A Hf-on-Mg substitution in rutile magnesium difluoride was studied in DD-RSH-CAM, where its distance from the Hf atom to its nearest neighbour, F (charge +2) equals 1.98 Å, its displacement of the Hf atom from the lattice site (charge +2) equals 0.01 Å, its distance from the Hf atom to its nearest neighbour, F (charge +1) equals 2.03 Å, its displacement of the Hf atom from the lattice site (charge +1) equals 0.01 Å, its distance from the Hf atom to its nearest neighbour, F (charge 0) equals 2.14 Å and its displacement of the Hf atom from the lattice site (charge 0) equals 0.02 Å.